{"formula": "InGaAsP", "sg": "P3m1", "case": "(11-20) surface, 8.3 Å film", "xc": "DFT-PBEsol", "calculated E_g^dir [eV]": 1.416}
{"formula": "zinc-blende CdSe", "sg": "F-43m", "case": "In substitutional on Cd, substitution level 1/16", "xc": "PET-OMat-S+D3(BJ) (machine-learned potential)", "substitution energy E_sub [eV]": 0.28}
{"formula": "IrCu", "sg": "P4/mmm", "case": "(110) surface, 7.5 Å film", "xc": "DFT-PBE", "E_vac − E_F [eV]": 5.21}
{"formula": "Al2Cu(110) slab", "sg": "Immm", "case": "film 11.3 angstroms in thickness", "xc": "DFT-PBEsol", "density of states N(E) averaged over approximately E_F ± 0.2 eV [states/eV per atom]": 0.363}